DFT results

ordered In0.5Ga0.5N (P3m1, No. 156), (11-20)-plane biaxial strain: -1.5% | PBEsol | ε_⊥ (normal to the (11-20) plane) 1.300 %
zirconium(III) nitride (P63/mmc, No. 194), (11-20)-plane biaxial strain: -1% | r²SCAN | ε_⊥ (normal to the (11-20) plane) 0.560 %
ordered Sc0.5In0.5N (R-3m, No. 166), (11-20)-plane biaxial strain: +1% | PBEsol | ε_⊥ (normal to the (11-20) plane) -0.537 %
NiZnSn2 (P-3m1, No. 164), (11-20)-plane biaxial strain: -1.5% | PBEsol | ε_⊥ (normal to the (11-20) plane) 1.427 %